First-principles data

Crystal	Symmetry	Case	Functional	Remark	Result
In₂SbBi	P4mm, No. 99	-	revPBE+D3(BJ)	doubtful	density of states within about 0.2 eV of the Fermi level 0.327 states/eV per atom
Fe₃Au	Pm3̄m, No. 221	-	PET-OMat-S (machine-learned potential)	-	shear modulus (Hill average) 39.01 GPa; Young's modulus (Hill average) 106.2 GPa; elastic constant C11 147.2 GPa; elastic constant C12 118.1 GPa; elastic constant C44 73.61 GPa; Poisson's ratio (Hill average) 0.361
In₂Ga₃N₅	C2, No. 5	uniaxial strain ∥ [010]: -2%	GGA-PBEsol	-	hole mass (harmonic mean over directions) 0.189 m_e; energy relative to the unstrained cell 2.074 meV/atom
In₂AlN₃	I4̄m2, No. 119	lattice fixed to that of Ga₂AlN₃	GGA-PBEsol	-	mean distance to the nearest neighbour 1.899 Å; mean distance from the In site to its 4 nearest neighbours 2.007 Å
Ga₄P₃Sb	Amm2, No. 38	-	DFT-LDA	-	energy of formation -0.3 eV per atom
Sn₃Si₂C₃	Pm, No. 6	-	PBE+D3	-	calculated band gap 0.0 eV
La₄N₂O₃	Pnnm, No. 58	-	SevenNet-l3i5 (machine-learned potential)	-	energy of formation -2.4 eV per atom
Hf₄WSi₅	R3̄m, No. 166	pressure: 6 GPa	r²SCAN	-	change in volume -4.026 %